Simulation summary

HSE06 gives orthorhombic Au6Ag5Cu (No. 71) (remark: doubtful: it includes the strain energy of another functional's geometry) a heat of formation of -0.1 eV atom⁻¹.
HSE06 predicts that Hf3Ta4C7 (R-3m) (remark: doubtful: it includes the strain energy of another functional's geometry) has a heat of formation of -0.9 eV atom⁻¹.
PBEsol gives orthorhombic Ru3Co2RhAl6 (No. 65) (remark: doubtful: it relaxed to a cell whose proportions differ from the given one's by over 8%) a heat of formation of -0.7 eV atom⁻¹.
PET-MAD-S 1.6 (machine-learned potential) gives Nb3WSe8 (Cm) (remark: doubtful: it includes the strain energy of another functional's geometry) a heat of formation of -0.9 eV atom⁻¹.
HSE06 predicts that orthorhombic RuW3Ni2Cu2Al8 (No. 69) (remark: doubtful: it includes the strain energy of another functional's geometry) has a heat of formation of -0.2 eV atom⁻¹.
PBEsol gives tetragonal Y3Lu3Ru4Ni2 (No. 139) a heat of formation of -0.4 eV atom⁻¹.
PBEsol gives orthorhombic Sc2Pt4SiGe (No. 38) a heat of formation of -1.1 eV atom⁻¹.
r²SCAN predicts that Mg3V2O8 (R-3m) has a heat of formation of -2.7 eV atom⁻¹.
r²SCAN gives monoclinic Mg4Au6InHg (No. 10) a heat of formation of -0.4 eV atom⁻¹.
PET-MAD-S 1.6 (machine-learned potential) gives monoclinic Pb2HgSnTe4 (No. 10) a heat of formation of -0.3 eV atom⁻¹.
LDA predicts that a sheet of monoclinic ZrReS4 (No. 12) (1 layer thick) (remark: doubtful: it includes the strain energy of another functional's geometry) has a heat of formation of -1.1 eV atom⁻¹.
TM predicts that CdZn4S5 (Imm2) (remark: doubtful: it includes the strain energy of another functional's geometry) has a heat of formation of -0.7 eV atom⁻¹.
HSE06 gives monoclinic NaCu3Hg2Ge2S8 (No. 5) a heat of formation of -0.5 eV atom⁻¹.
HSE06 gives monoclinic BaSrRu2Te2O12 (No. 5) a heat of formation of -1.6 eV atom⁻¹.
N12 predicts that orthorhombic Ru6Ta5MoNi4 (No. 42) (remark: doubtful: it includes the strain energy of another functional's geometry) has a heat of formation of 0.0 eV atom⁻¹.
r²SCAN predicts that monoclinic In2GaAl2BAs6 (No. 8) has a heat of formation of -0.3 eV atom⁻¹.